compound & symmetry & system & method & mean P–Si distance (defect P to 2 Si neighbours) [Å] & net μ_spin [μB] \\
\hline
quartz (silica) & P3_221, No. 154 & substitutional phosphorus on the oxygen site, defect charge 0, C1 point symmetry & r2SCAN & 2.162 & 1 \\